{"compound": "Tl4SeCl2", "space_group": "I-42d, #122", "system": "(213) surface plane", "method": "r2SCAN+rVV10", "surface energy σ [J m-2]": 0.29}
{"compound": "LiCuP2N4", "space_group": "C2221", "method": "r2SCAN", "formation energy [eV per atom]": -0.57}
{"compound": "Bi3Ge5BPoO18", "space_group": "P1, #1", "method": "r2SCANh", "magnetic moment [μB/atom]": 0.00}
{"compound": "KSc2Os", "space_group": "P4/nmm", "method": "r2SCAN", "bulk modulus B [GPa]": 19}
{"compound": "AgSbO3", "space_group": "Fd-3m", "system": "element: Ag, temperature: 600, vacancies: 0", "method": "PET-MAD corrected by r2SCAN, by classical dynamics", "remark": "an upper limit", "logarithm of the silver tracer diffusion coefficient D* (or its upper limit) in the pristine crystal at 600 K [log₁₀ of cm²/s]": -8.09, "log₁₀ Ag-ion conductivity (or upper bound) of the defect-free crystal at 600 K from MD with a DFT-corrected potential [S/cm]": -3.44}
{"compound": "Zr5Mo2Ge2C6", "space_group": "P63/mmc, #194", "method": "r2SCAN", "magnetic moment [μB/atom]": 0.00}
{"compound": "dysprosium zinc gallium oxide (Dy2ZnGa2O7)", "space_group": "Pnnm, #58", "method": "r2SCAN", "remark": "4f moments left out", "magnetic moment [μB/atom]": 0.00}
{"compound": "Ba7S3F8", "space_group": "R-3m", "method": "r2SCAN+rVV10", "average volume per atom [Å³ per atom]": 23.8}